{"formula": "a shorted capacitor of polar (Pca21) HfO2 (001) between Ir(110) electrodes", "case": "8 cation planes thick, fcc Ir strained to fit the film, abrupt single-domain model, polarization counted from cubic fluorite, polarized from bottom to top, with one O moved from the film's outermost layer into the electrode at the bottom interface, one per 79 Å², neutral cell, planes counted from the interface that the polarization points away from", "xc": "r2SCAN+rVV10", "remark": "not checked against measurements", "mean Bader charge per cation in cation plane 7 [e]": 2.65, "mean Bader charge per cation in cation plane 8 [e]": 2.44}
{"formula": "a shorted capacitor of wurtzite AlN (0001) between RuAl(110) electrodes", "case": "8 cation planes thick, CsCl-type RuAl strained to fit the film, abrupt single-domain model, polarized from bottom to top, with one N vacancy in the outermost layer at the top interface, one per 83 Å², neutral cell, planes counted from the interface that the polarization points away from", "xc": "r2SCAN+rVV10", "remark": "not checked against measurements; the electrode is strained by up to 6.2%; an electrode reconstructed", "mean Bader charge per cation in cation plane 7 [e]": 2.39, "mean Bader charge per cation in cation plane 8 [e]": 2.11}
{"formula": "tetragonal P4mm PbZr0.5Ti0.5O3(001) ferroelectric capacitor with Rh(001) electrodes under short-circuit boundary conditions", "case": "17 cation planes thick, ending in (Zr,Ti)O2, ordered alloy, fcc Rh strained to fit the film, abrupt single-domain model, planes counted from the interface that the polarization points away from", "xc": "r2SCAN+rVV10", "remark": "not checked against measurements; the electrode is strained by up to 6.0%", "mean Bader charge per cation in cation plane 7 [e]": 2.46, "mean Bader charge per cation in cation plane 8 [e]": 1.40, "mean Bader charge per cation in cation plane 9 [e]": 2.46, "mean Bader charge per cation in cation plane 10 [e]": 1.40, "mean Bader charge per cation in cation plane 11 [e]": 2.46, "mean Bader charge per cation in cation plane 12 [e]": 1.40}
{"formula": "short-circuited W(110)/Pca2_1-Hf0.5Zr0.5O2(001)/W(110) heterostructure", "case": "8 cation planes thick, ordered alloy, bcc W strained to fit the film, abrupt single-domain model, polarization counted from cubic fluorite, with Ru in place of the metal of the electrode's first plane at its top interface, polarized toward the top interface, planes counted from the interface that the polarization points away from", "xc": "r2SCAN+rVV10", "remark": "not checked against measurements; an electrode reconstructed", "mean Bader charge per cation in cation plane 7 [e]": 2.66, "mean Bader charge per cation in cation plane 8 [e]": 2.39}
{"formula": "shorted capacitor of wurtzite Al0.67Sc0.33N (0001) on Pt(111) and under Ti(0001)", "case": "8 cation planes thick, ordered alloy with zigzag chains of the rarer cation, fcc Pt and hcp Ti strained to fit the film, single domain, polarized away from the top interface, planes counted from the interface that the polarization points away from", "xc": "r2SCAN+rVV10", "remark": "not checked against measurements; an electrode reconstructed; an interface reacted", "mean Bader charge per cation in cation plane 7 [e]": 2.23, "mean Bader charge per cation in cation plane 8 [e]": 2.18}
{"formula": "MFM capacitor at 0 V (ferroelectric: Pca21 Hf0.5Zr0.5O2 (001), both electrodes: Si-terminated CoSi2 (001))", "case": "8 cation planes thick, ordered alloy, fluorite-type CoSi2 strained to fit the film, abrupt single-domain model, polarization counted from cubic fluorite, with 1/2 H added for each outermost cation at its top interface, polarized toward the top interface, planes counted from the interface that the polarization points away from", "xc": "r2SCAN+rVV10", "remark": "not checked against measurements; the electrode is strained by up to 5.1%", "mean Bader charge per cation in cation plane 7 [e]": 2.66, "mean Bader charge per cation in cation plane 8 [e]": 2.36}
{"formula": "capacitor at V = 0 (film: wurtzite Al0.67Sc0.33N (0001), both electrodes: TiN (111) with Ti termination)", "case": "8 cation planes thick, ordered alloy with zigzag chains of the rarer cation, rock-salt TiN strained to fit the film, abrupt single-domain model, polarized from bottom to top, with one added H atom in the layer of cation plane 5 from the bottom, one per 55 Å², neutral cell, planes counted from the interface that the polarization points away from", "xc": "r2SCAN+rVV10", "remark": "not checked against measurements; the electrode is strained by up to 5.6%", "mean Bader charge per cation in cation plane 7 [e]": 2.22, "mean Bader charge per cation in cation plane 8 [e]": 1.70}
{"formula": "shorted MIM capacitor with a wurtzite AlN(0001) dielectric and Al(111) electrodes", "case": "8 cation planes thick, fcc Al strained to fit the film, abrupt single-domain model, polarized from bottom to top, with one N vacancy in the layer of cation plane 7 from the bottom, one per 58 Å², neutral cell, planes counted from the interface that the polarization points away from", "xc": "r2SCAN+rVV10", "remark": "not checked against measurements; an electrode reconstructed", "mean Bader charge per cation in cation plane 7 [e]": 2.24, "mean Bader charge per cation in cation plane 8 [e]": 2.02}
{"formula": "a shorted capacitor of wurtzite Al0.75Y0.25N (0001) between Ni(111) electrodes", "case": "8 cation planes thick, ordered alloy with zigzag chains of the rarer cation, fcc Ni strained to fit the film, abrupt single-domain model, planes counted from the interface that the polarization points away from", "xc": "r2SCAN+rVV10", "remark": "not checked against measurements", "mean Bader charge per cation in cation plane 7 [e]": 2.28, "mean Bader charge per cation in cation plane 8 [e]": 2.16}
{"formula": "a shorted capacitor of wurtzite GaN (0001) between SrO-ended SrVO3(001) electrodes", "case": "8 cation planes thick, cubic perovskite SrVO3 strained to fit the film, abrupt single-domain model, planes counted from the interface that the polarization points away from", "xc": "r2SCAN+rVV10", "remark": "not checked against measurements; an electrode reconstructed", "mean Bader charge per cation in cation plane 7 [e]": 1.61, "mean Bader charge per cation in cation plane 8 [e]": 1.47}